{"compound": "NaMnF3", "space_group": "No. 62", "method": "DFT (r2SCAN)", "remark": "in its own antiferromagnetic order", "net magnetic moment [μB per atom]": 0.00}